When a ligand-exchange intermediate for Mo(CH2CHCH2)4(g) + AlH3(g) → MoH(CH2CHCH2)3(g) + AlH2(CH2CHCH2)(g) (in the singlet state, with the new bonds and those yet to be cleaved) is calculated with PBE0-D3(BJ)//ωB97X-D3(BJ) (remark: not checked against measurements), the H − H(separated reactants) at 298 K is -80.7 kJ/mol.
We ran r2SCAN on a Zn atom (bonded to 4 O; 2.57 Å from the defect) at an O vacancy (charge 0; the missing O was bonded to 4 Zn; nearest metals Zn at 1.2 Å, Zn at 1.5 Å, Zn at 2.6 Å, Zn at 3.0 Å and Zn at 3.0 Å) in amorphous ternary oxide containing indium and zinc in a mole ratio of 1 to 3 (remark: not checked against measurements; a learned potential made the glass; it may ionize in a larger cell; includes a lasting rearrangement of the glass; with the core hole its sign may differ) and found that its initial-state Zn 1s core-level binding energy shift relative to the Zn average in the defect-free film is 0.34 eV and its defect-induced initial-state shift in the Zn 1s binding energy of the same atom is 0.62 eV.
When tungsten replacing gallium (W(Ga)) in indium gallium zinc oxide (ZnInGaO4) in R3m (modeled as ordered, q = +3 defects at 1E20/cm³, 300 K, single-mode relaxation-time approximation, no phonon scattering by electrons or holes) is calculated with r2SCAN + T-matrix and Boltzmann transport (remark: this method missed its lab check on dopants that give free carriers; the defect's scattering is probably a little low; the real, disordered material conducts heat much less well), the phonon MFP Λ at κ_cum/κL = 50% is 210 nm.
When the reaction MoO2(acac)2* → MoO(acac)2* + O* on Mo(110) precovered with 1.1 acac per nm² (1.75 nm² cell, acac: acetylacetonate) is calculated with harmonic transition-state theory on rev-vdW-DF2 (remark: this method missed its lab check on clean surfaces' barriers; the program warned about an electronic state; the saddle has no imaginary mode on a rigid slab; the search may have missed a lower arrangement of the layer; may be too fast, as any rise to the separated fragments isn't counted), the log10(kf/s⁻¹) at 200 °C is 8.4, the log10(kf/s⁻¹) at 300 °C is 9.2 and the log10(kf/s⁻¹) at 400 °C is 9.7.